Simulation summary

r2SCAN+SOC predicts that D0c AlPt₃ has a D(E) averaged from about 0.4 eV below to about 0.4 eV above EF of 0.497 states/eV per atom.